DFT results

[r2SCAN+rVV10] ZrFe₁₂ (Immm, orthorhombic), neutral Nᵢ center, 26-atom supercell, Fe-rich conditions (remark: doubtful: it includes the strain energy of another functional's geometry): formation energy E_f = -2.07 eV
[vdW-DF-cx] CaLaNiCu (Amm2) (remark: doubtful: it includes the strain energy of another functional's geometry): formation energy from the elements = -0.14 eV atom⁻¹
[PBEsol+DMFT] SrMnP (P4/nmm, tetragonal), neutral V_Sr center, 24-atom supercell: maximum long-time d-shell magnetic moment in the paramagnetic phase = 1.729 Bohr magnetons, largest unscreened (instantaneous) d-shell local moment = 2.487 Bohr magnetons
[r2SCAN] SnSi4 (Cm), neutral Sn-on-Si antisite (site 4 of 5), 30-atom cell, Sn-rich: formation energy E_f = 0.49 eV